Calculated properties

the gas-phase reaction GeH3(OtBu) → GeH3(OH) + Me2C=CH2 by transition-state theory on ωB97M-V//PBE0-D3(BJ) (remark: not checked against measurements) -> decadic logarithm of k∞ in s⁻¹ at a temperature of 200 °C -13.0, decadic logarithm of k∞ in s⁻¹ at a temperature of 300 °C -8.3, decadic logarithm of k∞ in s⁻¹ at a temperature of 400 °C -5.0